Calculated properties

r²SCAN gives ZnAl3GeN5 (space group C2221) a magnetization M of 0.0 Bohr magnetons per atom.
the study of a defect (r2SCAN+rVV10, against HSE06's band edges) gives substitutional N on the O site in alpha-PbO2-type SnO2 (space group Pbcn) an E_form (mid-gap Fermi level, growth conditions favoring the defect) of 2.58 eV.
HSE06 predicts that HfZr3TiTcSe12 (space group P1) has a calculated smallest direct gap of 0.88 eV.
r2SCAN+rVV10 gives a (11-20)-oriented Ag2Ta4O11 surface (space group R-3c) an ionization potential of 6.3 eV.
HSE06, as a correction to r2SCAN gives a (211)-oriented Sc2HfO5 surface (space group P-1) (against: GaAs) (remark: about 0.3 eV less on a face of like energy) a HSE06-calculated ionization energy (IE) of 7.53 eV and a HSE06 electron affinity of 1.75 eV.
r2SCAN+rVV10 predicts that KCa13Sb7 (space group P4/nmm) has a K_0 of 34 GPa.
r²SCAN predicts that ThMg2Si2 (space group P-3m1) has an enthalpy of formation of -0.4 eV/atom.
r²SCAN predicts that a (10-10)-oriented Sc3Ni7B2 surface (space group P6_3/mmc) (treated as non-magnetic) has a work function Φ of 4.0 eV.